crystal  case  method  ΔE vs. the undeformed cell [meV atom⁻¹]  average in-plane stress (σ_xx + σ_yy)/2 (tensile > 0) [GPa]
Zr2GeC MAX phase  +2.25% isotropic strain within the (0001) plane  PET-OMAD-S (machine-learned potential)  13.19  5.596